DFT results

TiZn6 (R-3m), (0001) surface, 20.7 Å film by SevenNet-0 (machine-learned potential) → specific surface energy 0.7 J/m^2
Ru3Ba4O10 (Cmce), Cl incorporated on the O sublattice (site 1 of 4), substituted fraction x = 1/20 by DFT-r2SCAN → energy of substitution 1.8 eV
caesium hexachlororuthenate(IV) (Cs2RuCl6) (Fm-3m), (110) surface, film thickness 14.3 Å by AM05 (remark: doubtful: it includes the strain energy of another functional's geometry) → specific surface energy 0.1 J/m^2
AgLaSeTe (R-3m), (11-20) surface, film thickness 4.7 Å by DFT-PBEsol → ionisation energy 4.9 eV
Cu2AuMg (I4/mmm), (100) surface, film thickness 5.8 Å by DFT-HSE06 → D(E) averaged from about 0.2 eV below to about 0.2 eV above E_F 0.280 states/eV per atom
Al6CuNiPt2 (Cm), (010) surface, film thickness 4.1 Å by DFT-PBEsol (remark: doubtful) → D(E) averaged from about 0.2 eV below to about 0.2 eV above E_F 0.493 states/eV per atom
Ba4As (I4/m), K incorporated on the Ba sublattice, substituted fraction x = 1/20 by DFT-PBEsol → energy of substitution 0.4 eV
Al2Ga3N2P3 (Cm), (010) surface, film thickness 5.3 Å by DFT-r2SCAN → computed smallest direct gap 1.225 eV
Ni2CuAl (I4/mmm), (100) surface, 3.7 Å film by DFT-r2SCAN → specific surface energy 2.2 J/m^2
YNi11Si (C2/m), neutral Si-on-Ni antisite (next to 12 Ni, 1 Si and 1 Y), 26-atom cell by DFT-PBEsol (remark: doubtful) → total spin moment m_s of the cell 0.000 Bohr magnetons
IrCo4Pt (P-3m1), (11-20) surface, 7.8 Å film by DFT-r2SCAN → work function Φ 4.6 eV
In2Ru (P4/mmm), Mg incorporated on the In sublattice, substituted fraction x = 1/16 by DFT-PBEsol → D(E) averaged from about 0.4 eV below to about 0.4 eV above E_F 0.479 states/eV per atom